Computed values

* Ge$_{8}$S$_{2}$Se$_{7}$Sn$_{2}$Te in Pm, no. 6: HSE06 (remark: doubtful: it includes the strain energy of another functional's geometry) energy of mixing from SnGe4SSe4 and SnGe4STe4 in the R3m structure 1.999 meV/atom